Computed values

Within r²SCAN, O10Ta3V (Amm2, #38) (remark: doubtful) is found to have a hole mass (harmonic mean over directions) of 4.199 m_e.

Within PET-OMat-S (machine-learned potential), AsNb2P3Ta2 (Pmm2, #25) (+1.2% uniaxial strain along [100]) is found to have an energy relative to the unstrained cell of 1.599 meV/atom and a uniaxial stress, positive in tension of 2.586 GPa.